First-principles data

* AlN (aluminum nitride), Ti_Al–Zr_Al pair, charge 0, spin 1, about Cs symmetry, nucleus: Al with 4 N at 1.86 to 1.89 Å, 5.46 Å from the atom with the most spin, mean of 2 alike: PBEsol on HSE06 geometries (remark: the ground state is unsure) ²⁷Al quadrupolar coupling constant -2.05 MHz, local spin population from Voronoi analysis 0.006 electrons